Calculated properties

Q: What does PBEsol on r2SCAN geometries give for Sn on Ni's site in amorphous Ni50Ta50 (mean over sites) (remark: not checked against measurements; a learned potential made the glass; only 1 site gave a value; sites were chosen for an easy hop of the host's atom)?
A: The energy barrier for hopping into an adjacent Ni vacancy is 2.97 eV.

Task: estimate the RPBE on r2SCAN geometries result for amorphous Ni$_{50}$Zr$_{50}$ with one Ni atom replaced by Sn (sample mean, one value per site) (remark: not checked against measurements; a learned potential made the glass; only 2 sites gave a value; sites were chosen for an easy hop of the host's atom).
Answer: energy barrier for hopping into an adjacent Ni vacancy 0.31 eV